Computed values

## (0001) surface of β-Si<sub>3</sub>N<sub>4</sub> with NH<sub>2</sub> and NH coverages of 6.0 and 6.0 nm⁻², surface N atom (bonded to 2 Si, and to Al of the adsorbate; 1.5 Å below the adsorbate-free surface's top heavy atom) beside the adsorbed product of the step N-H* + AlMe2Cl → N-AlMeCl* + CH4, coverage 0.67 per nm²
r2SCAN+rVV10 results
remark: the product may have lower forms
bond length N-Si: 1.70 Å
bond length N-Al (to the adsorbate): 1.86 Å

## gaseous Si(OMe)3, name: trimethoxosilicon
ωB97X-D3(BJ) results
Hirshfeld charge on the Si atom: 0.40 e
Hirshfeld charge on each methoxo ligand: -0.13 e
Hirshfeld spin population on the Si atom: 0.70
Hirshfeld spin population on each methoxo ligand: 0.1